a-SiO2 (4.1 OH/nm²), reaction O-H* + O-Sn(OH)3* → (O)2Sn(OH)2* + H2O (condensation; following O-H* + SnCl4 → O-SnCl3* + HCl and then O-SnCl3* + H2O → O-SnCl2(OH)* + HCl and then O-SnCl2(OH)* + H2O → O-SnCl(OH)2* + HCl and then O-SnCl(OH)2* + H2O → O-Sn(OH)3* + HCl; the grafted Sn is bonded to one O and one OH of the surface), simulation box cross-sectional area: 1.45 nm2 by transition-state theory on HSE06-D3(BJ)//r2SCAN+rVV10 with a CCSD(T) cluster correction (remark: not checked against measurements; one patch of a glass that a learned potential made) → common logarithm of the barrier-crossing rate coefficient in s⁻¹ at 100 °C 7.0, common logarithm of the barrier-crossing rate coefficient in s⁻¹ at 200 °C 8.1, common logarithm of the barrier-crossing rate coefficient in s⁻¹ at 300 °C 8.9, common logarithm of the barrier-crossing rate coefficient in s⁻¹ at 400 °C 9.4
a-Si3N4 with 4.3 NH2/nm² and 4.3 NH/nm², etch step (*N)2(*NH)Si(NH2) + HF(g) + H2O(g) → (*N)(*NH)SiF(NH2) + *NH + H2O(g) (HF breaking the Si-N back bond (to *N), with H2O as the proton's relay), Si site with initial Si-N bond lengths of 1.71, 1.71, 1.81 and 1.85 Å, cleavage of the 1.81 Å bond, 1.16 nm² surface cell by transition-state theory on r2SCAN+rVV10 (remark: this method missed its lab check on barriers; a lower path may exist; its edge-sharing tetrahedra may be unusually reactive; one patch of a glass that a learned potential made; one site of one small amorphous model; the surface is metastable, as it has a lower form) → log10 of the rate constant in s⁻¹ for passage from the adsorbed state through the TS at 25 °C -9.1, log10 of the rate constant in s⁻¹ for passage from the adsorbed state through the TS at 250 °C 0.3, log10 of the rate constant in s⁻¹ for passage from the adsorbed state through the TS at 600 °C 5.3
adsorbate-free Pt(111), reaction AlMe2* → AlMe* + Me* (further dissociation; following AlMe3 → AlMe2* + Me*; the grafted Al is bonded to three Pt of the surface), slab model with a 1.07 nm² lateral cell by transition-state theory on rev-vdW-DF2//r2SCAN+rVV10 (remark: not checked against measurements; a ligand had already left the adsorbed group, unlike in the equation; its electronic state is in doubt; the starting fragment isn't quite the equation's; the starting surface has a lower form) → log10 k (s⁻¹) for barrier crossing from the initial state of the path, 100 °C -7.3, log10 k (s⁻¹) for barrier crossing from the initial state of the path, 200 °C -3.3, log10 k (s⁻¹) for barrier crossing from the initial state of the path, 300 °C -0.7, log10 k (s⁻¹) for barrier crossing from the initial state of the path, 400 °C 1.2
bare (101) surface of anatase TiO2, reaction SiH(NMe2)3 → SiH(NMe2)2* + NMe2* (dissociative adsorption), simulation box cross-sectional area: 1.16 nm2 by transition-state theory on HSE06-D3(BJ)//r2SCAN+rVV10 (remark: r2SCAN+rVV10 missed its lab check on barriers) → lg(k/s⁻¹) for passage over the barrier from the adsorbed state at 100 °C 2.6, lg(k/s⁻¹) for passage over the barrier from the adsorbed state at 200 °C 4.7, lg(k/s⁻¹) for passage over the barrier from the adsorbed state at 300 °C 6.0, lg(k/s⁻¹) for passage over the barrier from the adsorbed state at 400 °C 7.0
mixed-dimer GaP(001)-(2×4) surface, otherwise clean, reaction C2H5* + H* → C2H6(g) (recombinative desorption) at the two atoms of one dimer (Ga-C2H5 and P-H), simulation box cross-sectional area: 2.36 nm2 by transition-state theory on rev-vdW-DF2//r2SCAN+rVV10 (remark: r2SCAN+rVV10 missed its lab check on barriers; a higher saddle may lie on the way; the surface rearranged as it relaxed) → common logarithm of the barrier-crossing rate coefficient in s⁻¹ at 400 °C 2.0, common logarithm of the barrier-crossing rate coefficient in s⁻¹ at 550 °C 4.0, common logarithm of the barrier-crossing rate coefficient in s⁻¹ at 700 °C 5.4
(0001) surface of GaN with an F : top-Ga ratio of 3 : 4, ligand transfer F* + AlCl(CH3)2 → CH3* + AlFCl(CH3), which hands CH3 to a top Ga atom (originally bonded to 3 N and 3 F), periodic surface cell, 1.40 nm² in area by transition-state theory on HSE06-D3(BJ)//r2SCAN+rVV10 (remark: r2SCAN+rVV10 missed its lab check on barriers; a barrierless path may exist; a bond has opened before the start, over an unknown barrier; other bonds change too; the polar slab has an unscreened field; the products lie above the transition state) → lg(k/s⁻¹) at 150 °C, reactant already adsorbed 8.8, lg(k/s⁻¹) at 250 °C, reactant already adsorbed 9.5, lg(k/s⁻¹) at 350 °C, reactant already adsorbed 10.0